{"compound": "gaseous SrH⁻", "system": "singlet, anion of: strontium monohydride", "method": "ωB97X-D3(BJ)", "Sr–H interatomic distance [angstrom]": 2.276}
{"compound": "gaseous SrH2", "method": "PBE0-D3(BJ)", "interatomic distance between the central strontium atom and the hydrogen atom of the ligand [angstrom]": 2.156, "IAO net atomic charge on the central strontium atom [e]": 1.49, "Q_Bader of the central Sr [e]": 1.51}